Computed values

1. tetragonal MgZnGa (I4mm): LDA volume 16.9 Å³/atom
2. tetragonal K$_{2}$Na$_{2}$OSe (P4mm), -1.6% biaxial strain in the (100) plane: vdW-DF-cx volume 22.2 Å³/atom